DFT results

We ran SevenNet-l3i5 (machine-learned potential) on Liᵢ⁰ in coesite (silica) (space group C2/c, No. 15) (supercell size: 24 atoms, chemical potential limit: O-rich) and found that its formation energy is 1.72 eV.